Computed values

VCu2, film with its surfaces parallel to the (101) planes, approximately 10 Å thick, {331} in cubic notation, with nickel replacing the outermost copper by DFT-PBEsol -> nearest-neighbor distance averaged over all atoms 2.440 angstrom, thickness t measured between outermost atomic centres 8.732 angstrom, nearest-neighbor distance between a substituted site and the rest of the film 2.414 angstrom
Co2Ga2Sn(0001) surface (space group P-3m1, no. 164), film 14.6 angstroms in thickness by DFT (r2SCAN) -> nearest-neighbor distance averaged over all atoms 2.436 angstrom, distance between the top and bottom atomic planes of the slab 13.19 angstrom, minimum distance between any two atoms 2.359 angstrom
stannite Cu2ZnSiTe4, In atom occupying a Cu lattice site, 1 in every 8 substituted by DFT (r2SCAN) (remark: doubtful) -> ΔE_sub 1.50 eV
CrRuIrGa(110) surface (space group F-43m, no. 216), film 6.3 angstroms in thickness by PET-OMat-S (machine-learned potential) (remark: not the ground state) -> E_surf 2.15 J/m^2
Mg5Ni3O8 (space group R-3m), neutral Mg vacancy (site 3 of 3), 32-atom cell by PBEsol+DMFT -> largest paramagnetic-state d-shell local moment at long times 1.880 Bohr magnetons, maximum instantaneous local moment of a d shell 1.911 Bohr magnetons
YbNiC2 (space group Amm2, no. 38), neutral Yb vacancy defect, 32-atom host supercell by DFT (r2SCAN) (remark: 4f moments left out) -> average DOS within approximately ±0.4 eV of the Fermi level 0.322 states/eV per atom, total spin moment ms of the cell 0.001 Bohr magnetons, maximum local spin moment 0.000 Bohr magnetons
In5Se(010) surface (space group Cm, no. 8), film 7.7 angstroms in thickness by DFT (LDA) (remark: doubtful: the cells may differ in a second way, such as a distortion that only some of them made, so their differences needn't come from the stated change) -> average DOS within approximately ±0.2 eV of the Fermi level 0.311 states/eV per atom
Sn2GeS2Se4 (space group C2/m, no. 12), atomically thin sheet, 2 layers thick by DFT (LDA) -> computed minimum direct band gap 0.340 eV